Simulation summary

compound; space group; case; theory; electron affinity [eV]
H6Mg2Ru(111) surface; Fm-3m; film thickness 11.4 Å; GGA-PBEsol; 2.33
CaHfO3 (calcium hafnate); R-3; (11-20) surface plane, film thickness 5.5 Å; GGA-PBEsol; 2.23
Sb2Te3 (antimony telluride); P-3m1; atomically thin sheet, 1 ML; HISS; 4.13
AsO6PtTl(11-20) surface; P312; film thickness 10.2 Å; r2SCAN-L; 6.43
ZrTeS4; -; sheet; HISS; 4.73
Br3CsPd(110) surface; C2/c; film thickness 19.0 Å; r²SCAN; 4.14
Ag4SiO4; P42/n; (001) surface, 9.3 Å film; r²SCAN; 5.69
IrSeSn(100) surface; P2_1/c; film thickness 11.8 Å; HSE; 3.82